{"formula": "Pt2InSi2", "sg": "C2/m, no. 12", "xc": "r2SCAN", "product of resistivity and electron mean free path along the least favourable axis [×10⁻¹⁶ Ω m²]": 22.3}
{"formula": "TiAgZn", "sg": "P4/nmm, no. 129", "xc": "r2SCAN", "product of resistivity and electron mean free path along the least favourable axis [×10⁻¹⁶ Ω m²]": 31.7}
{"formula": "Sm9Ga4", "sg": "I4/m, no. 87", "xc": "r2SCAN", "product of resistivity and electron mean free path along the least favourable axis [×10⁻¹⁶ Ω m²]": 54.3}
{"formula": "Ba3Sr2Ca2", "sg": "C2/m", "xc": "r2SCAN", "product of resistivity and electron mean free path along the least favourable axis [×10⁻¹⁶ Ω m²]": 430, "transport spin polarization P_t [%]": 51}
{"formula": "Zr2TiIn", "sg": "C2/m, no. 12", "xc": "r2SCAN", "product of resistivity and electron mean free path along the least favourable axis [×10⁻¹⁶ Ω m²]": 38.7}
{"formula": "HfCu5Au6", "sg": "Immm", "xc": "r2SCAN", "product of resistivity and electron mean free path along the least favourable axis [×10⁻¹⁶ Ω m²]": 25.9}
{"formula": "Y6AsS5", "sg": "C2/m, no. 12", "xc": "r2SCAN", "product of resistivity and electron mean free path along the least favourable axis [×10⁻¹⁶ Ω m²]": 13.8}
{"formula": "Ca3RhZn8", "sg": "R3m, no. 160", "xc": "r2SCAN", "product of resistivity and electron mean free path along the least favourable axis [×10⁻¹⁶ Ω m²]": 20.2}
{"formula": "CaPdPt2", "sg": "R-3m, no. 166", "xc": "r2SCAN", "product of resistivity and electron mean free path along the least favourable axis [×10⁻¹⁶ Ω m²]": 51.4}
{"formula": "Co3Ni3Ir", "sg": "P63/m", "xc": "r2SCAN", "product of resistivity and electron mean free path along the least favourable axis [×10⁻¹⁶ Ω m²]": 14.7, "transport spin polarization P_t [%]": 58}
{"formula": "CaPd3Al2", "sg": "P6/mmm", "xc": "r2SCAN", "product of resistivity and electron mean free path along the least favourable axis [×10⁻¹⁶ Ω m²]": 53.0}
{"formula": "Cu4Au3Ge", "sg": "P4/mmm, no. 123", "xc": "r2SCAN", "product of resistivity and electron mean free path along the least favourable axis [×10⁻¹⁶ Ω m²]": 11.5}